We ran DFT-PBEsol on an Al cluster with 3 atoms on θ-TaN(0001), the next N sites being fully occupied by NH (remark: an idealized termination; the same calculation in r2SCAN+rVV10 missed its lab check; reactions weren't searched for, so a lower one may exist) and found that its energy of the surface-bond-breaking configuration relative to the lowest-energy intact configuration is -1.94 eV.